amorphous InGaZnO4, O atom (bonded to 2 In and 1 Zn; to 2 In, 1 Ga and 1 Zn without the defect; 3.02 Å from the defect) at an O vacancy (charge +2; the missing O was bonded to 2 In and 1 Ga; nearest metals Ga at 2.4 Å, In at 2.5 Å, In at 2.5 Å, Ga at 3.0 Å and Zn at 3.1 Å); HSE06 on r²SCAN geometries (remark: such values missed their lab check; a learned potential made the glass); ¹⁷O NMR quadrupolar coupling parameter C_Q 5.09 MHz